{"compound": "DySe", "space_group": "Fm-3m", "system": "(100) surface, ending in DySe over DySe", "method": "r2SCAN meta-GGA", "specific surface energy [J/m²]": 0.5}
{"compound": "Cu2HgSiTe2Se2", "space_group": "C2", "system": "(001) surface, ending in half a plane of Hg over Te", "method": "r²SCAN+rVV10", "specific surface energy [J/m²]": 0.5}
{"compound": "Ta3SiN(130)", "space_group": "Cmcm", "system": "Si-terminated, with Ta beneath", "method": "r2SCAN meta-GGA", "specific surface energy [J/m²]": 1.6}
{"compound": "Sc2Rh4InAl(001)", "space_group": "P4/mmm", "system": "terminated by a half-occupied layer of ScIn, with 2 Rh beneath", "method": "r2SCAN meta-GGA", "specific surface energy [J/m²]": 2.1}